| Compound | Space group | Case | Method | Remark | Result |
|---|---|---|---|---|---|
| amorphous mixed oxide of indium, gallium and zinc in the atomic proportions 3:1:2 | - | Ga atom (bonded to 5 O at 1.86 to 2.28 Å), melt-quench model no. 2, without defects | LAK on r²SCAN geometries | such values missed their lab check; a learned potential made the glass | C_Q(⁷¹Ga) -17.2 MHz |
| Sc+Nb co-substituted ZrO2 with the tetragonal P42/nmc structure (cation-site fractions: 3.12% Sc, 3.12% Nb) | - | zero external stress, random alloy modelled by one Zr30ScNbO64 SQS | HSE06 on r²SCAN+rVV10 geometries | not checked against measurements | highest occupied level relative to that of the polar Pca2_1 phase, aligned at the anions -0.19 eV; CBM relative to the polar Pca21 phase's CBM, anion-aligned 0.11 eV |
| tBuNH2 adsorbed on amorphous HfO2 with 6.7 OH per nm² | - | coverage 0.84 per nm², intact | RPBE-D3//r²SCAN+rVV10 | not checked against measurements; one small patch, and a learned potential made the glass | adsorption energy E_ads (negative = exothermic) -1.26 eV |
| model structure 2 for Si3N4 capped with SiO2 | - | model's 14 N atoms bonded to two Si and one H in the amorphous Si3N4 in a stack | PBEsol on HSE06 geometries | atoms' shifts narrowly missed their lab check; one small model of the interface | mean initial-state ΔBE(N 1s) relative to the a-Si3N4 interior average -0.17 eV; lowest initial-state N 1s BE shift with respect to the average line position inside the a-Si3N4 -0.85 eV; highest initial-state N 1s binding energy shift with respect to the average inside the a-Si3N4 0.37 eV |
| amorphous mixed oxide of indium, gallium and zinc in the atomic proportions 3:1:1 | - | O atom (bonded to 3 In; 3.66 Å from the defect) at interstitial H (charge -1; as H on metal; nearest metals In at 1.8 Å, In at 2.2 Å, Ga at 2.6 Å, In at 2.8 Å and In at 3.4 Å) | HSE06 on r²SCAN geometries | such values missed their lab check; a learned potential made the glass; usually not the lowest form at this charge; includes a lasting rearrangement of the glass | ¹⁷O quadrupole coupling constant (C_Q) 4.69 MHz |
| supported Sn_4 cluster on bare α-Al2O3(0001) | - | not reacted with the substrate | r²SCAN+rVV10 | this method missed its lab check; the flat form isn't level | energy of the heaped or upright form less the flat-lying form 0.53 eV |
| gas-phase dissociative electron attachment e⁻ + InCl2(StBu) → InCl(StBu) + Cl⁻ | - | - | B2GP-PLYP-D3(BJ)//ωB97X-D3(BJ) | not checked against measurements | thermochemical threshold E_th(0 K) 0.24 eV |
| gallium(III) antimonide (GaSb) | F-43m | (110) antiphase domain boundary with a lateral shift, after in-plane rigid-body translation from the ideal structure, repeat period 30 Å | TASK on r²SCAN geometries | not checked against measurements | calculated bandgap of the fault-free crystal 0.866 eV |